tetragonal CuGaGe (copper gallium germanide) (P4/nmm) / LDA / density of states within about 0.2 eV of the Fermi level: 0.367 states/eV per atom
LaMnAsO6 (P312) / PET-OMat-S (machine-learned potential) / bulk modulus: 145 GPa